DFT results

rev-vdW-DF2 gives an ordered monolayer of the carboxylic acid C12H25NO2 (R-COOH → RCOO* + ½ H2, R = 11-aminoundecyl) on unmodified platinum (111) (3.75 molecules per nm², 1 per cell) (remark: not checked against measurements) an energy change per molecule on reaction of the gas with the uncoated surface (negative if energy is released) of -1.20 eV, a grafting energy per unit area from the vapour onto the ungrafted surface (negative = favourable) of -4.5 eV/nm² and a substrate work function before coating of 5.99 eV.
BEEF-vdW on rev-vdW-DF2 geometries predicts that an ordered monolayer of the carboxylic acid C7HF5O2 (R-COOH → RCOO* + ½ H2, R = pentafluorophenyl) on unmodified cobalt (0001) (3.81 molecules per nm², 2 per cell) (remark: not checked against measurements) has an energy change per molecule on reaction of the gas with the uncoated surface (negative if energy is released) of -1.20 eV and a substrate work function before coating of 5.14 eV.
optB88-vdW on rev-vdW-DF2 geometries predicts that an ordered monolayer of the alcohol C4H10O (R-OH → RO* + H*, R = butyl, H* on a surface anion) on bare tetragonal SrTiO3(001), TiO2-ended (3.3 molecules per nm², 1 per cell) (remark: not checked against measurements) has an energy change per molecule on reaction of the gas with the uncoated surface (negative if energy is released) of -1.94 eV.
r²SCAN+rVV10 on rev-vdW-DF2 geometries gives an ordered monolayer of the alcohol C10H5F17O (R-OH → RO* + H*, R = 1H,1H,2H,2H-perfluorodecyl, H* on a surface anion) on bare α-Al2O3(1-102) (3.08 molecules per nm², 3 per cell) (remark: not checked against measurements) an energy change per molecule on reaction of the gas with the uncoated surface (negative if energy is released) of -2.72 eV.
rev-vdW-DF2 predicts that an ordered monolayer of the amine C18H39N (R-NH2 → RNH2*, R = octadecyl) on unmodified nickel (111) (5.5 molecules per nm², 2 per cell) (remark: not checked against measurements) has an energy change per molecule on reaction of the gas with the uncoated surface (negative if energy is released) of -2.20 eV, a grafting energy per unit area from the vapour onto the ungrafted surface (negative = favourable) of -12.1 eV/nm² and a substrate work function before coating of 5.36 eV.
optB88-vdW on rev-vdW-DF2 geometries gives an ordered monolayer of the carboxylic acid C7H5F9O2 (R-COOH → RCOO* + ½ H2, R = 1H,1H,2H,2H-perfluorohexyl) on unmodified iridium (111) (3.14 molecules per nm², 2 per cell) (remark: not checked against measurements; a thicker slab probably binds a little more strongly) an energy change per molecule on reaction of the gas with the uncoated surface (negative if energy is released) of -1.47 eV.
rev-vdW-DF2 gives an ordered monolayer of the aminosilane C22H49NSi (O-H* + R-SiMe2(NMe2) → O-SiMe2R* + HNMe2, R = octadecyl) on Si(111), with one OH on each top Si atom (2.61 molecules per nm², 1 per cell) (remark: not checked against measurements) an energy change per molecule on reaction of the gas with the uncoated surface (negative if energy is released) of -2.08 eV and a grafting energy per unit area from the vapour onto the ungrafted surface (negative = favourable) of -5.4 eV/nm².
optB88-vdW on rev-vdW-DF2 geometries predicts that an ordered monolayer of the aminosilane C10H12F5NSi (O-H* + R-SiMe2(NMe2) → O-SiMe2R* + HNMe2, R = pentafluorophenyl) on 4H-SiC(0001) with one OH on every top-layer Si atom (3.05 molecules per nm², 2 per cell) (remark: not checked against measurements; on the hexagonally stacked one of this polytype's two terraces) has an energy change per molecule on reaction of the gas with the uncoated surface (negative if energy is released) of 0.11 eV.
rev-vdW-DF2 gives an ordered monolayer of the phosphonic acid C12H24F3O3P (R-PO(OH)2 → RPO3H* + H*, R = 12,12,12-trifluorododecyl, H* on a surface anion) on adsorbate-free rutile-type SnO₂(110) (3.11 molecules per nm², 2 per cell) (remark: not checked against measurements; sensitive to the slab's thickness; a proton has passed between the heads, so the equation gives their average form) an energy change per molecule on reaction of the gas with the uncoated surface (negative if energy is released) of -4.20 eV and a grafting energy per unit area from the vapour onto the ungrafted surface (negative = favourable) of -13.1 eV/nm².
BEEF-vdW on rev-vdW-DF2 geometries gives an ordered monolayer of the phosphonic acid C2H7O3P (R-PO(OH)2 → RPO3H* + H*, R = ethyl, H* on a surface anion) on bare AlN(10-10) (2.59 molecules per nm², 2 per cell) (remark: not checked against measurements; protons moved, so the layer isn't quite the equation's product) an energy change per molecule on reaction of the gas with the uncoated surface (negative if energy is released) of -6.25 eV.
optB88-vdW on rev-vdW-DF2 geometries predicts that an ordered monolayer of the amine C8H19N (R-NH2 → RNH2*, R = octyl) on pristine (100) face of MgO (4.55 molecules per nm², 2 per cell) (remark: not checked against measurements) has an energy change per molecule on reaction of the gas with the uncoated surface (negative if energy is released) of -1.56 eV.
rev-vdW-DF2 gives an ordered monolayer of the thiol C7H8S (R-SH → RS* + ½ H2, R = benzyl) on unmodified silver (111) (4.63 molecules per nm², 2 per cell) (remark: not checked against measurements; without the metal adatoms that real thiolates bind) an energy change per molecule on reaction of the gas with the uncoated surface (negative if energy is released) of -1.15 eV and a grafting energy per unit area from the vapour onto the ungrafted surface (negative = favourable) of -5.3 eV/nm².
BEEF-vdW on rev-vdW-DF2 geometries predicts that an ordered monolayer of the sulfonic acid C6H6O3S (R-SO3H → RSO3* + ½ H2, R = phenyl) on unmodified molybdenum (110) (4.77 molecules per nm², 2 per cell) (remark: not checked against measurements) has an energy change per molecule on reaction of the gas with the uncoated surface (negative if energy is released) of -2.36 eV and a substrate work function before coating of 4.80 eV.
r²SCAN+rVV10 on rev-vdW-DF2 geometries predicts that an ordered monolayer of the thiol C7H8S (R-SH → RS* + ½ H2, R = benzyl) on unmodified copper (100) (5.26 molecules per nm², 2 per cell) (remark: not checked against measurements; without the metal adatoms that real thiolates bind) has an energy change per molecule on reaction of the gas with the uncoated surface (negative if energy is released) of -1.97 eV.
rev-vdW-DF2 predicts that an ordered monolayer of the phosphonic acid C12H24F3O3P (R-PO(OH)2 → RPO3H* + ½ H2, R = 12,12,12-trifluorododecyl) on pristine (110) face of NiAl (4.33 molecules per nm², 1 per cell) (remark: not checked against measurements) has an energy change per molecule on reaction of the gas with the uncoated surface (negative if energy is released) of -3.30 eV, a grafting energy per unit area from the vapour onto the ungrafted surface (negative = favourable) of -14.3 eV/nm² and a substrate work function before coating of 4.95 eV.
optB88-vdW on rev-vdW-DF2 geometries gives an ordered monolayer of the phosphonic acid C18H39O3P (R-PO(OH)2 → RPO3* + H2, R = octadecyl) on unmodified ruthenium (0001) (4.54 molecules per nm², 2 per cell) (remark: not checked against measurements) an energy change per molecule on reaction of the gas with the uncoated surface (negative if energy is released) of -4.13 eV.
rev-vdW-DF2 predicts that an ordered monolayer of the phosphonic acid C10H6F17O3P (R-PO(OH)2 → RPO3H* + H*, R = 1H,1H,2H,2H-perfluorodecyl, H* on a surface anion) on uncoated wurtzite-phase ZnO (101̄0) (1.99 molecules per nm², 1 per cell) (remark: not checked against measurements) has an energy change per molecule on reaction of the gas with the uncoated surface (negative if energy is released) of -3.81 eV and a grafting energy per unit area from the vapour onto the ungrafted surface (negative = favourable) of -7.6 eV/nm².
rev-vdW-DF2 gives an ordered monolayer of the thiol C12H26S (R-SH → RS* + ½ H2, R = dodecyl) on pristine (110) face of RuAl (3.99 molecules per nm², 1 per cell) (remark: not checked against measurements; r2SCAN+rVV10's magnetism here may be an artefact) an energy change per molecule on reaction of the gas with the uncoated surface (negative if energy is released) of -3.14 eV, a grafting energy per unit area from the vapour onto the ungrafted surface (negative = favourable) of -12.5 eV/nm² and a substrate work function before coating of 4.97 eV.
rev-vdW-DF2 predicts that an ordered monolayer of the sulfonic acid C6H6O3S (R-SO3H → RSO3* + ½ H2, R = phenyl) on unmodified gold (111) (3.92 molecules per nm², 2 per cell) (remark: not checked against measurements; without the herringbone reconstruction) has an energy change per molecule on reaction of the gas with the uncoated surface (negative if energy is released) of -0.40 eV, a grafting energy per unit area from the vapour onto the ungrafted surface (negative = favourable) of -1.6 eV/nm² and a substrate work function before coating of 5.49 eV.
rev-vdW-DF2 gives an ordered monolayer of the phosphonic acid C11H26NO3P (R-PO(OH)2 → RPO3H* + H*, R = 11-aminoundecyl, H* on a surface anion) on pristine anatase TiO₂(101) (2.58 molecules per nm², 1 per cell) (remark: not checked against measurements) an energy change per molecule on reaction of the gas with the uncoated surface (negative if energy is released) of -3.13 eV and a grafting energy per unit area from the vapour onto the ungrafted surface (negative = favourable) of -8.1 eV/nm².
BEEF-vdW on rev-vdW-DF2 geometries gives an ordered monolayer of the phosphonic acid C11H23O3P (R-PO(OH)2 → RPO3H* + H*, R = undec-10-enyl, H* on a surface anion) on bare m-WO₃(001) surface (1.84 molecules per nm², 1 per cell) (remark: not checked against measurements; protons moved, so the layer isn't quite the equation's product) an energy change per molecule on reaction of the gas with the uncoated surface (negative if energy is released) of -2.17 eV.
r²SCAN+rVV10 on rev-vdW-DF2 geometries predicts that an ordered monolayer of the thiol C11H22S (R-SH → RS* + H*, R = undec-10-enyl, H* on a surface anion) on bare m-HfO₂(001) surface (2.53 molecules per nm², 2 per cell) (remark: not checked against measurements; the surface may rebuild to a lower form; includes a rearrangement of the surface) has an energy change per molecule on reaction of the gas with the uncoated surface (negative if energy is released) of -2.60 eV.
BEEF-vdW on rev-vdW-DF2 geometries gives an ordered monolayer of the phosphonic acid C18H39O3P (R-PO(OH)2 → RPO3H* + ½ H2, R = octadecyl) on bare Nb(110) (3.72 molecules per nm², 2 per cell) (remark: not checked against measurements) an energy change per molecule on reaction of the gas with the uncoated surface (negative if energy is released) of -3.90 eV and a substrate work function before coating of 4.68 eV.
optB88-vdW on rev-vdW-DF2 geometries gives an ordered monolayer of the thiol C6HF5S (R-SH → RS* + ½ H2, R = pentafluorophenyl) on bare TiN(100) (2.8 molecules per nm², 1 per cell) (remark: not checked against measurements) an energy change per molecule on reaction of the gas with the uncoated surface (negative if energy is released) of -1.98 eV.
r²SCAN+rVV10 on rev-vdW-DF2 geometries predicts that an ordered monolayer of the carboxylic acid C12H22O2 (R-COOH → RCOO* + H*, R = undec-10-enyl, H* on a surface anion) on bare GaN(10-10) (2.43 molecules per nm², 2 per cell) (remark: not checked against measurements) has an energy change per molecule on reaction of the gas with the uncoated surface (negative if energy is released) of -4.43 eV.
BEEF-vdW on rev-vdW-DF2 geometries gives an ordered monolayer of the alkyne C8H6 (R-C≡CH → RCC* + ½ H2, R = phenyl) on unmodified aluminum (111) (3.63 molecules per nm², 1 per cell) (remark: not checked against measurements; a thicker slab binds a little more weakly) an energy change per molecule on reaction of the gas with the uncoated surface (negative if energy is released) of -0.64 eV.
rev-vdW-DF2 gives an ordered monolayer of C6H6O (R-OH → RO* + H*, R = phenyl, H* on a surface anion) on bare Ga₂O₃(010) in its β phase (4.37 molecules per nm², 3 per cell) (remark: not checked against measurements; the uncoated surface has a lower, rebuilt form) an energy change per molecule on reaction of the gas with the uncoated surface (negative if energy is released) of -2.06 eV and a grafting energy per unit area from the vapour onto the ungrafted surface (negative = favourable) of -9.0 eV/nm².
BEEF-vdW on rev-vdW-DF2 geometries predicts that an ordered monolayer of the thiol C11H24S (R-SH → RS* + ½ H2, R = undecyl) on bare Ta(110) (4.35 molecules per nm², 1 per cell) (remark: not checked against measurements) has an energy change per molecule on reaction of the gas with the uncoated surface (negative if energy is released) of -3.22 eV and a substrate work function before coating of 5.01 eV.
rev-vdW-DF2 gives an ordered monolayer of the thiol C8H18S (R-SH → RS* + H*, R = octyl, H* on a surface anion) on adsorbate-free rutile-type GeO₂(110) (3.74 molecules per nm², 2 per cell) (remark: not checked against measurements; sensitive to the slab's thickness) an energy change per molecule on reaction of the gas with the uncoated surface (negative if energy is released) of -1.82 eV and a grafting energy per unit area from the vapour onto the ungrafted surface (negative = favourable) of -6.8 eV/nm².
optB88-vdW on rev-vdW-DF2 geometries gives an ordered monolayer of the thiol C11H22S (R-SH → RS* + H*, R = undec-10-enyl, H* on a surface anion) on bare m-ZrO₂(1̄11) surface (2.25 molecules per nm², 1 per cell) (remark: not checked against measurements) an energy change per molecule on reaction of the gas with the uncoated surface (negative if energy is released) of -2.68 eV.
rev-vdW-DF2 predicts that an ordered monolayer of the amine C4H11N (R-NH2 → RNH2*, R = butyl) on bare CoSi2(111), ending in a Si-Co-Si trilayer (5.47 molecules per nm², 2 per cell) (remark: not checked against measurements; not every molecule is bonded to the surface) has an energy change per molecule on reaction of the gas with the uncoated surface (negative if energy is released) of -0.83 eV and a grafting energy per unit area from the vapour onto the ungrafted surface (negative = favourable) of -4.5 eV/nm².
optB88-vdW on rev-vdW-DF2 geometries predicts that an ordered monolayer of the carboxylic acid C8H8O2 (R-COOH → RCOO* + ½ H2, R = benzyl) on bare Rh(111) (3.22 molecules per nm², 1 per cell) (remark: not checked against measurements) has an energy change per molecule on reaction of the gas with the uncoated surface (negative if energy is released) of -1.59 eV.